Calculated properties

Formula	Case	Method	Remark	Result
amorphous In-Ga-Zn-O (In:Ga:Zn = 3:2:1)	O atom (bonded to 2 Ga and 2 Zn; to 2 Ga and 1 Zn without the defect; 2.42 Å from the defect) at interstitial H (charge -1; as H on metal; nearest metals Ga at 1.7 Å, Zn at 1.7 Å, Ga at 2.4 Å, In at 2.9 Å and In at 2.9 Å)	r²SCAN	not checked against measurements; a learned potential made the glass; usually not the lowest form at this charge; without the cell's charged background, about 0.2 eV higher per unit of positive charge; with the core hole its sign may differ	initial-state ΔBE(O 1s) vs. the O mean in the defect-free film 0.06 eV; initial-state chemical shift of the O 1s XPS binding energy from the same atom's defect-free value 0.00 eV
S-doped AlP (F-43m, 6.25% of P sites substituted, 1.5×10²¹ cm⁻³)	neutral dopants in a periodic supercell, undoped r2SCAN lattice parameters, without SOC	HSE06 on r2SCAN geometries	this method missed its lab check	optical mass m_opt of the unperturbed host bands filled to the same electron concentration 0.444 m0; unscreened plasmon energy of the undoped host at matched electron density in the rigid-band approximation (RBA) 2.17 eV